DFT results

Calculations on a surface Co atom (bonded to 9 Co, and to I of the adsorbate; 0.1 Å above the adsorbate-free surface's top heavy atom; one of 3 alike) beside reacted EtI (split into C2H5 (on Co) and I (on Co)) on bare Co(0001) (coverage 1.19 per nm²) with RPBE ΔSCF on r²SCAN+rVV10 geometries (remark: its lab check passed, but had no case like this; other products may be lower; about the mean of a spin-split line) yield a XPS chemical shift of Co 2p3/2 from the substrate component of -0.19 eV.